Computed values

a-InGaZnO₄, In atom (with a share of the trapped electrons; neighbours O at 2.17, 2.19, 2.26, 2.37 and 2.55 Å; nearest metal Ga at 2.79 Å; 3.07 Å from the defect) at interstitial H (charge -1; as a hydroxyl; nearest metals Ga at 2.6 Å, Zn at 2.6 Å, Zn at 2.8 Å, In at 2.9 Å and In at 3.1 Å)
functional: HSE06 on r²SCAN geometries
remark: such values missed their lab check, which had only other elements; a learned potential made the glass; metals trap two of the electrons, and in HSE06 such forms are almost never as stable as charge +1
C_Q (e²qQ/h) of ¹¹⁵In: -240 MHz
η (EFG): 0.87